First-principles data

At the DFT (PBEsol) level, the tetragonal ZnPd2V(110) surface in P4/mmm (3.9 Å thin film) shows a density of states within about 0.2 eV of the Fermi level of 1.151 states/eV per atom.
According to hybrid DFT (HSE06), the tetragonal Sn4Ni(100) surface in P4/nbm (12.5 Å thin film) has a density of states within about 0.2 eV of the Fermi level of 0.421 states/eV per atom.
At the hybrid DFT (HSE06) level, SrMgPtGa2 in Imm2 shows a density of states within about 0.2 eV of the Fermi level of 0.453 states/eV per atom.
According to optPBE-vdW, orthorhombic Al2PdPt2Zr3Mg in Amm2 has a density of states within about 0.2 eV of the Fermi level of 0.563 states/eV per atom.
At the DFT (PBEsol) level, a (001) film of Ir2NiGe4 (about 11 Å thick (on the ordered crystal's own axes), with Pt for the outermost Ir) shows a density of states within about 0.2 eV of the Fermi level of 0.419 states/eV per atom.
According to hybrid DFT (HSE06), trigonal YBa2S3 in P-3m1 has a density of states within about 0.2 eV of the Fermi level of 0.274 states/eV per atom.
At the DFT (PBEsol) level, the monoclinic In3Se2S2(001) surface in C2/m (13.3 Å thin film) shows a density of states within about 0.2 eV of the Fermi level of 0.207 states/eV per atom.
According to r2SCAN+SOC, the (101) surface of WMo4Si3 in I4/mcm (10.9 Å film) has a density of states within about 0.2 eV of the Fermi level of 0.697 states/eV per atom.
At the DFT (LDA) level, the hexagonal GaPd2La(10-10) surface in P6_3/mmc (11.4 Å thin film) shows a density of states within about 0.2 eV of the Fermi level of 0.592 states/eV per atom.
According to DFT (PBEsol), the (11-20) surface of Fe5Si in P-3m1 (5.9 Å film) has a density of states within about 0.2 eV of the Fermi level of 0.875 states/eV per atom, a spin polarisation near the Fermi level of -23.83 % and a largest spin moment on one atom of 2.479 μB.
At the BEEF-vdW level, hexagonal ZnBaSi in P6_3/mmc shows a density of states within about 0.2 eV of the Fermi level of 0.283 states/eV per atom.
According to hybrid DFT (HSE06), the (100) surface of LaIrPtSi2 in P4/nmm (6.3 Å film) has a density of states within about 0.2 eV of the Fermi level of 0.410 states/eV per atom.
At the DFT (r2SCAN) level, orthorhombic Ga2PtCa in Cmcm shows a density of states within about 0.2 eV of the Fermi level of 0.397 states/eV per atom.
According to LDA (VWN), the cubic Fe3W(111) surface in Pm-3m (6.2 Å thin film) has a density of states within about 0.2 eV of the Fermi level of 1.350 states/eV per atom, a spin polarisation near the Fermi level of 6.57 % and a largest spin moment on one atom of 1.260 μB.
At the mBEEF level, tetragonal CuAg3 in P4/nmm shows a density of states within about 0.2 eV of the Fermi level of 0.273 states/eV per atom.
At the DFT (r2SCAN) level, the tetragonal CuTiGeSi(100) surface in P4/nmm (7.2 Å thin film) (remark: doubtful) shows a density of states within about 0.2 eV of the Fermi level of 0.564 states/eV per atom.
According to DFT (PBEsol), USi in Pnma has a density of states within about 0.2 eV of the Fermi level of 1.993 states/eV per atom, a spin polarisation near the Fermi level of 34.82 % and a largest spin moment on one atom of 1.056 μB.
According to DFT (r2SCAN), the tetragonal Sn6Ru4Y(001) surface in I-42m (4.9 Å thin film) (remark: doubtful) has a density of states within about 0.2 eV of the Fermi level of 1.098 states/eV per atom.
At the DFT (LDA) level, the trigonal ordered YPt2In0.5Ga0.5(10-10) surface in P-3m1 (3.8 Å thin film) (remark: doubtful) shows a density of states within about 0.2 eV of the Fermi level of 0.588 states/eV per atom.
According to hybrid DFT (HSE06), the tetragonal RhTaZr2(110) surface in P4/mmm (4.6 Å thin film) has a density of states within about 0.2 eV of the Fermi level of 0.820 states/eV per atom.
At the r2SCAN+rVV10 level, tetragonal CuNiRu2 in P4/mmm shows a density of states within about 0.2 eV of the Fermi level of 1.085 states/eV per atom and a mean Fermi velocity of 3.444 10⁵ m/s.
At the DFT (LDA) level, Ag3Cu4 in I4/mmm shows a density of states within about 0.2 eV of the Fermi level of 0.291 states/eV per atom.
According to DFT (r2SCAN), the (110) surface of MoRh in P4/mmm (7.7 Å film) has a density of states within about 0.2 eV of the Fermi level of 1.053 states/eV per atom.
According to HSEsol, the monoclinic In2Sc3Se6(010) surface in C2/m (11.5 Å thin film) has a density of states within about 0.2 eV of the Fermi level of 0.183 states/eV per atom.